First-principles data

Calculations on the (110) surface plane of tetragonal K4AgCl5 (space group I4) (13.5 Å thick film) with hybrid DFT (HSE06) yield an electron affinity (EA) of 1.09 eV. Calculations on the (11-20) surface plane of hexagonal LaAg2Sn (space group P63/mmc) (11.9 Å thick film) with DFT (r2SCAN) yield a nearest-neighbor distance averaged over all atoms of 2.953 Å, a slab thickness between the outermost nuclei of 9.791 Å and a shortest interatomic distance of 2.852 Å. With r2SCAN+SOC, we obtain for a neutral Te vacancy (next to 2 Cd and 2 Mg) in Mg2Cd2HgTe5 (space group C2) (30-atom cell, from the pure elements) (remark: doubtful: it includes the strain energy of another functional's geometry) a ΔEf of 3.09 eV. With PET-OMat-S (machine-learned potential), we obtain for a neutral Co vacancy defect (v_Co) in ThCr2Si2-type SrCo2Si2 (pure-element reservoirs, 25-atom supercell) a ΔEf of 1.49 eV. Calculations on orthorhombic Sr3MgIn (space group Cmcm) with SevenNet-l3i5 (machine-learned potential) (remark: without LO-TO splitting) yield a highest phonon wavenumber at q = 0 (without LO–TO splitting) of 133 1/cm. Calculations on the (100) surface of Ti2Ga5 (space group P4/mbm) (13.6 Å film) with hybrid DFT (HSE06) yield a calculated bandgap energy of 0.00 eV. Calculations on a neutral Cd vacancy defect (v_Cd) in monoclinic Cs2CaCd2S4 (space group C2/m) (36 atoms/cell) with hybrid DFT (HSE06) yield a calculated largest gap near EF of 2.307 eV, a calculated ε(lowest unoccupied) − ε(highest occupied) of 0.000 eV and a maximum spin magnetic moment on a single atom of 0.752 Bohr magnetons. Calculations on the (010) surface plane of orthorhombic Ru2PtCuAl2 (space group Cmmm) (12.6 Å thick film) with r2SCAN+D3(BJ)-ATM+SOC yield an E_surf of 2.74 J m-2. With HSE12s, we obtain for the (110) surface plane of tetragonal RhPt (space group I41/amd) (6.8 Å thick film) a density of states N(E) averaged over approximately EF ± 0.2 eV of 0.842 states/eV per atom. Calculations on Bi at the Sb position (Bi_Sb) in hexagonal Ca5Sb3 (space group P63/mcm) (substituted fraction x = 1/12) with DFT (PBEsol) yield a density of states N(E) averaged over approximately EF ± 0.4 eV of 0.321 states/eV per atom. With DFT (PBEsol), we obtain for Zr substituting for Sc in Sc2Co3Ga (space group R-3m) (1 in 8) an a of 4.977 Å, a c-axis length of 11.45 Å, a ⟨d⟩ from the doped site to its 16 NNs of 2.890 Å and an atomic volume change ΔΩ/Ω0 of 0.227 %. Calculations on a neutral Cd vacancy defect (v_Cd) (next to 4 Se) in orthorhombic Cd4SSe3 (space group Amm2) (pure-element reservoirs, 32-atom supercell) with DFT-LDA (remark: doubtful: it includes the strain energy of another functional's geometry) yield a ΔEf of 3.53 eV.